| crystal | system | theory | remark | thermodynamic threshold (T = 0 K) [eV] |
|---|---|---|---|---|
| dissociative electron capture by gaseous Ta(O)H<sub>2</sub> to give Ta(O)H + H⁻ | - | CCSD(T)//ωB97X-D3(BJ) | not checked against measurements; some of this molecule's thresholds have a large triples correction; a ground state's spin is unsure | 2.58 |
| the gas-phase dissociative electron attachment e⁻ + Mo(NMe2)2 → Mo(NMe2) + NMe2⁻ | - | B2GP-PLYP-D3(BJ)//ωB97X-D3(BJ) | not checked against measurements | 2.86 |
| gas-phase dissociative electron attachment e⁻ + SnH2(NHMe2) → SnH(NHMe2)⁻ (as loosely held pieces) + H | - | B2GP-PLYP-D3(BJ)//ωB97X-D3(BJ) | not checked against measurements | 2.21 |
| dissociative ionization of gaseous Ge(SH) by electron impact yielding Ge⁺ + SH + 2 e⁻ | - | B2GP-PLYP-D3(BJ)//ωB97X-D3(BJ) | not checked against measurements | 11.04 |
| gas-phase dissociative electron attachment e⁻ + Si(OMe)3(OAc) → Si(OMe)3⁻ + OAc | - | r2SCAN-D4//ωB97X-D3(BJ) | not checked against measurements | 3.69 |
| the gas-phase dissociative ionization e⁻ + AlMeI → AlMe⁺ + I + 2 e⁻ | - | r2SCAN-D4//ωB97X-D3(BJ) | not checked against measurements | 10.06 |
| gas-phase dissociative ionization e⁻ + SiEt(NMe2)2 → SiEt(NMe2)⁺ + NMe2 + 2 e⁻ | - | r2SCAN-D4//ωB97X-D3(BJ) | not checked against measurements | 9.48 |
| the gas-phase dissociative ionization e⁻ + furan → C4H3O⁺ (SMILES [c]1ccoc1) + H + 2 e⁻ | - | B2GP-PLYP-D3(BJ)//ωB97X-D3(BJ) | this method's mean absolute error is over its lab check's limit | 13.99 |
| gas-phase dissociative electron attachment e⁻ + Hmmp → CH3OCHC(CH3)2OH⁻ + H | parent molecule: 1-methoxy-2-methyl-2-propanol | ωB97M-V//ωB97X-D3(BJ) | not checked against measurements | 3.69 |
| gas-phase dissociative ionization e⁻ + SiCl2(NHMe2) → SiCl(NHMe2) + Cl⁺ + 2 e⁻ | - | ωB97M-V//ωB97X-D3(BJ) | not checked against measurements | 17.56 |
| gas-phase EI fragmentation AlOI + e⁻ → [AlI]⁺ + O + 2e⁻ | - | PBE0-D3(BJ)//ωB97X-D3(BJ) | not checked against measurements | 12.88 |
| the gas-phase dissociative electron attachment e⁻ + Ru(allyl)(CO)2 → Ru(CO)2⁻ + allyl | - | r2SCAN-D4//ωB97X-D3(BJ) | not checked against measurements | 1.53 |
| gas-phase ion-pair process e⁻ + Bi(SiH<sub>3</sub>)<sub>2</sub> → Bi(SiH<sub>3</sub>)⁺ + SiH<sub>3</sub>⁻ + e⁻ | - | ωB97M-V//ωB97X-D3(BJ) | not checked against measurements | 8.11 |
| the gas-phase dissociative ionization e⁻ + InClBr2 → InBr2 + Cl⁺ + 2 e⁻ | - | ωB97M-V//ωB97X-D3(BJ) | not checked against measurements | 16.65 |
| gas-phase dissociative electron attachment e⁻ + Te(vinyl)Cl → TeCl⁻ + C2H3 | - | PBE0-D3(BJ)//ωB97X-D3(BJ) | not checked against measurements | 0.34 |
| dissociative electron attachment to gas-phase CH<sub>2</sub>Cl yielding CH<sub>2</sub>⁻ + Cl | - | B2GP-PLYP-D3(BJ)//ωB97X-D3(BJ) | not checked against measurements | 3.43 |
| gas-phase dissociative electron attachment e⁻ + SnMeI2 → SnI2⁻ + CH3 | - | B2GP-PLYP-D3(BJ)//ωB97X-D3(BJ) | not checked against measurements | -0.85 |
| gas-phase dissociative electron attachment e⁻ + GaMe(iPr) → Ga(iPr) + CH3⁻ | - | ωB97M-V//ωB97X-D3(BJ) | not checked against measurements | 1.37 |
| gas-phase dissociative electron attachment e⁻ + RhCp(CO)(CNMe) → Rh(CO)(CNMe) + Cp⁻ | CNMe: methyl isocyanide | PBE0-D3(BJ)//ωB97X-D3(BJ) | not checked against measurements | 1.77 |
| dissociative electron attachment to gas-phase SiHClI<sub>2</sub> yielding SiHI<sub>2</sub>⁻ + Cl | - | r2SCAN-D4//ωB97X-D3(BJ) | not checked against measurements | 1.75 |
| gas-phase ion-pair formation e⁻ + InMeCl2 → InCl2⁻ + CH3⁺ + e⁻ | - | CCSD(T)//ωB97X-D3(BJ) | not checked against measurements | 9.15 |
| the gas-phase dissociative ionization e⁻ + AlCl(OH)2 → AlCl(OH) + OH⁺ + 2 e⁻ | - | PBE0-D3(BJ)//ωB97X-D3(BJ) | not checked against measurements | 18.17 |
| the gas-phase dissociative ionization e⁻ + BF(NH2)2 → BF(NH2) + NH2⁺ + 2 e⁻ | - | CCSD(T)//ωB97X-D3(BJ) | not checked against measurements | 16.67 |
| the gas-phase dissociative ionization e⁻ + GeClI2 → GeClI + I⁺ + 2 e⁻ | - | PBE0-D3(BJ)//ωB97X-D3(BJ) | not checked against measurements | 11.46 |
| gas-phase dissociative ionization e⁻ + Si(allyl)Me3 → Si(allyl)Me2 + CH3⁺ + 2 e⁻ | - | B2GP-PLYP-D3(BJ)//ωB97X-D3(BJ) | not checked against measurements | 13.61 |
| the gas-phase dissociative ionization e⁻ + Hf(tBu)Cl3 → HfCl3 + tBu⁺ + 2 e⁻ | - | PBE0-D3(BJ)//ωB97X-D3(BJ) | not checked against measurements | 9.60 |
| appearance of Br⁺ from gaseous TiOBr under electron impact (co-products: TiO + 2 e⁻) | - | B2GP-PLYP-D3(BJ)//ωB97X-D3(BJ) | not checked against measurements | 15.67 |
| gas-phase ion-pair formation e⁻ + Rh(allyl)(CO) → Rh(CO)⁻ + allyl⁺ + e⁻ | - | PBE0-D3(BJ)//ωB97X-D3(BJ) | not checked against measurements | 9.82 |
| ion-pair production in the gas phase (e + ZnCl<sub>2</sub>(AsH<sub>3</sub>) → ZnCl(AsH<sub>3</sub>)⁺ + Cl⁻ + e) | - | CCSD(T)//ωB97X-D3(BJ) | not checked against measurements | 7.22 |
| gas-phase dissociative electron attachment e⁻ + nBuNH2 → CH3CH2CH2CH2NH⁻ + H | parent molecule: butylamine | ωB97M-V//ωB97X-D3(BJ) | not checked against measurements | 3.57 |
| gas-phase dissociative electron attachment e⁻ + MoCpMe(CO) → MoMe(CO)⁻ + Cp | - | B2GP-PLYP-D3(BJ)//ωB97X-D3(BJ) | not checked against measurements; a ground state's spin is unsure | 3.42 |
| formation of the RuCl(CO)₃⁺/Cl⁻ ion pair in electron collisions with free RuCl₂(CO)₃ molecules | - | ωB97M-V//ωB97X-D3(BJ) | not checked against measurements | 7.36 |